According to WC, a (110) film of MgPd2Cu (about 11 Å thick, with Au for the outermost Cu) has an electronic DOS in a window of about ±0.2 eV centered on the Fermi energy of 0.251 states/eV per atom.